* 2H-molybdenum ditelluride (P6$_3$/mmc), Ag substituting for Mo: r²SCAN+rVV10 (remark: this charge state isn't settled) distance from the Ag atom to its nearest neighbour, Te (charge +2) 2.76 Å, displacement of the Ag atom from the lattice site (charge +2) 0.02 Å